Simulation summary

According to PBE+D3(BJ), HAsTe3 (R-3) (at 0.5 GPa) has a lattice constant a of 7.145 Å, a lattice constant c of 15.21 Å, a density of 6.795 g/cm³, a mean distance to the nearest neighbour of 2.374 Å, a shortest distance from As to its first shell of neighbours of 2.871 Å and a longest distance from As to its first shell of neighbours of 2.929 Å.